Computed values

| Formula | Space group | Theory | Remark | Alloy formation enthalpy from the Cm parent compounds Ge3Si2C and Sn3Si2C [meV atom⁻¹] |
|---|---|---|---|---|
| monoclinic C1 Ge2 Si2 Sn1 | Cm, no. 8 | MS2 | doubtful: it includes the strain energy of another functional's geometry | 38.90 |